Calculated properties

Calculations on a (100)-oriented surface of ZnPdSrGe2 in I-4m2 (film thickness 8.5 Å) with DFT-PBEsol (remark: doubtful) yield a density of states within about 0.2 eV of the Fermi level of 0.436 states/eV per atom.
With rVV10, we obtain for an atomically thin sheet of Hf3S2SeTe3 in Cm (2-layer) a density of states within about 0.2 eV of the Fermi level of 0.175 states/eV per atom.
Calculations on a (010)-oriented surface of PtBa2Si in Amm2 (film thickness 5.0 Å) with DFT-HSE06 yield a density of states within about 0.2 eV of the Fermi level of 0.572 states/eV per atom.
Calculations on Y4CuZn2Ga in R-3m with HSE03 yield a density of states within about 0.2 eV of the Fermi level of 0.711 states/eV per atom.
With DFT-HSE06, we obtain for Ni3Pt4Fe in I4/mmm a density of states within about 0.2 eV of the Fermi level of 0.261 states/eV per atom, a spin polarisation near the Fermi level of -20.86 % and a largest spin moment on one atom of 3.692 μB.
With optPBE-vdW, we obtain for a (11-20)-oriented surface of InZnAuBa in R3m (film thickness 6.8 Å) (remark: doubtful) a density of states within about 0.2 eV of the Fermi level of 0.749 states/eV per atom.
With r2SCAN+D3(BJ), we obtain for a (110)-oriented surface of Sn3Mg4 in Immm (film thickness 7.9 Å) (remark: doubtful) a density of states within about 0.2 eV of the Fermi level of 0.460 states/eV per atom.
With r2SCAN+D3(BJ), we obtain for a sheet of Ta2Te3 in C2/m (1 layer) a density of states within about 0.2 eV of the Fermi level of 0.376 states/eV per atom.
With DFT-r2SCAN, we obtain for a thin film exposing the (0001) face of Nb5Ta2 (~13 Å thick ({111} of the parent cubic lattice), outermost Ta replaced by V) a density of states within about 0.2 eV of the Fermi level of 1.117 states/eV per atom, a spin polarisation near the Fermi level of 4.17 % and a largest spin moment on one atom of 2.346 μB.
Calculations on a thin film exposing the (001) face of ScCa2O3 (~10 Å thick ({110} of the parent cubic lattice), outermost Ca replaced by Sr) with DFT-PBEsol yield a density of states within about 0.2 eV of the Fermi level of 0.257 states/eV per atom.
Calculations on PuNiC2 in Amm2 with DFT-r2SCAN yield a density of states within about 0.2 eV of the Fermi level of 0.717 states/eV per atom, a mean Fermi velocity of 1.646 10⁵ m/s, a spin polarisation near the Fermi level of 60.90 % and a largest spin moment on one atom of 4.999 μB.
Calculations on the (100) surface of RhPt5 in Cmmm (7.8 Å film) with HSE12 yield a density of states within about 0.2 eV of the Fermi level of 0.853 states/eV per atom.
Calculations on a (100)-oriented surface of InPt2Mg in I4/mmm (film thickness 4.2 Å) with DFT-r2SCAN (remark: doubtful) yield a density of states within about 0.2 eV of the Fermi level of 0.377 states/eV per atom.
Calculations on a (110)-oriented surface of Ir2HfY in P4/mmm (film thickness 9.1 Å) with DFT (LDA) yield a density of states within about 0.2 eV of the Fermi level of 0.629 states/eV per atom.
With DFT-HSE06, we obtain for a (110)-oriented surface of SnWV in I4/mmm (film thickness 6.7 Å) a density of states within about 0.2 eV of the Fermi level of 0.437 states/eV per atom, a spin polarisation near the Fermi level of -18.59 % and a largest spin moment on one atom of 2.051 μB.
Calculations on a (100)-oriented surface of Al2Hf3 in P42/mnm (film thickness 7.5 Å) with DFT-HSE06 yield a density of states within about 0.2 eV of the Fermi level of 0.757 states/eV per atom.
Calculations on a (110)-oriented surface of alpha-CeC2 (film thickness 10.5 Å) with MS1 (remark: doubtful: the average over energy may be far from the value at the Fermi level itself, and can even change the other way) yield a density of states within about 0.2 eV of the Fermi level of 1.605 states/eV per atom.
With DFT-PBEsol, we obtain for ScY2Mg in P4/mmm a density of states within about 0.2 eV of the Fermi level of 1.544 states/eV per atom, a mean Fermi velocity of 1.929 10⁵ m/s, a shear modulus (Hill average) of 18.85 GPa, a Young's modulus (Hill average) of 49.47 GPa, an elastic constant C11 of 70.92 GPa and an elastic constant C12 of 21.41 GPa.
With DFT-r2SCAN, we obtain for a (010)-oriented surface of GaAu2Te3 in Cc (film thickness 6.6 Å) a density of states within about 0.2 eV of the Fermi level of 0.466 states/eV per atom.
Calculations on the (100) surface of SrAuZnSi2 in I-4m2 (8.5 Å film) with rev-vdW-DF2 yield a density of states within about 0.2 eV of the Fermi level of 0.356 states/eV per atom.
With DFT-r2SCAN, we obtain for the (001) surface of MgZn2 in C2/c (4.8 Å film) a density of states within about 0.2 eV of the Fermi level of 0.435 states/eV per atom.
With DFT-r2SCAN, we obtain for the (110) surface of Ti5Pd in P4/mmm (8.2 Å film) a density of states within about 0.2 eV of the Fermi level of 1.039 states/eV per atom.
With r2SCAN+SOC, we obtain for the (110) surface of Mg3Zn2In in P4/mmm (6.9 Å film) (remark: doubtful) a density of states within about 0.2 eV of the Fermi level of 0.313 states/eV per atom.
With BLYP, we obtain for SnV in I4/mmm a density of states within about 0.2 eV of the Fermi level of 0.794 states/eV per atom and a mean Fermi velocity of 2.928 10⁵ m/s.